{"compound": "(11-20) AlBNP surface", "space_group": "P3m1, No. 156", "system": "6.3 Å thick film", "method": "MS2", "ionization potential (IP) [eV]": 5.45}
{"compound": "YScN2", "system": "(110) film, about 10 Å thick ({100} on the underlying cubic axes)", "method": "LDA", "conduction band minimum below the vacuum level [eV]": 3.49}